Calculations on Pb3AsPO8 in R3m, No. 160 (under an applied pressure of 2 GPa) with PBE0@PBE yield a calculated smallest direct gap of 5.314 eV.
With PBEsol, we obtain for GeSi5 in P-3m1, No. 164 a lattice constant a of 3.850 Å, a lattice constant c of 19.09 Å, a density of 2.888 g/cm³ and a mean distance to the nearest neighbour of 2.361 Å.
With LDA, we obtain for SrCaHf2O6 in P4/mmm, No. 123 an energy of formation of -3.70 eV per atom.
Calculations on ZnSnO3 in R32, No. 155 with LDA yield an elastic Debye temperature of 451.5 K.
With vdW-DF-C09, we obtain for HfZrN2 in P-6m2 (+2.4% uniaxial strain along [0001]) a calculated band gap of 0.00 eV.
With PET-OMAD-S (machine-learned potential), we obtain for La2AgZnSb4 in P-4m2, No. 115 a volume of 25.2 Å³ per atom.
Calculations on Cu2O in Pn-3m, No. 224 with PBEsol (remark: doubtful) yield a transverse speed of sound in a polycrystal of 0.922 km/s and an elastic Debye temperature of 135.2 K. Measurements on it find a Debye temperature of 187.8 K (cubic, single crystal, 293 K, from elastic constants, from Hill average of single-crystal elastic constants, ultrasonic pulse).
With MACE-MPA-0 (machine-learned potential), we obtain for antiperovskite ErRh3C a volume of 14.2 Å³ per atom.
With HSEsol, we obtain for Cd2MnZnS4 in Cm, No. 8 a net moment of 0.62 μB per atom.
Calculations on Li4FeNi3O8 in R-3m, No. 166 with r2SCAN yield a largest spin moment on one atom of 3.710 μB.
Calculations on Ga3AlPAs3 in Amm2, No. 38 (+1.6% [010] uniaxial strain) with PBE yield a hole mass (harmonic mean over directions) of 0.118 m_e, an energy relative to the unstrained cell of 1.873 meV/atom and a uniaxial stress, positive in tension of 1.694 GPa.
With r2SCAN, we obtain for InSbNi2O6 in R3, No. 146 (ε_biax = -1% in the (0001) plane) a net moment of 0.00 μB per atom.
Calculations on InScN2 in P3m1, No. 156 with PBEsol yield an energy of formation of -0.96 eV per atom.
With PBEsol, we obtain for In in I41/amd a density of states within about 0.2 eV of the Fermi level of 0.526 states/eV per atom and a mean Fermi velocity of 13.22 10⁵ m/s.
Calculations on Cd2SeTe in R-3m, No. 166 with LDA yield a density of states within about 0.2 eV of the Fermi level of 0.314 states/eV per atom and a mean Fermi velocity of 4.883 10⁵ m/s.
With PBEsol, we obtain for Si2CGe in Cm, No. 8 (ε_biax = -1.2% in the (010) plane) a longest distance from C to its first shell of neighbours of 2.077 Å and a strain normal to the (010) plane of 1.227 %.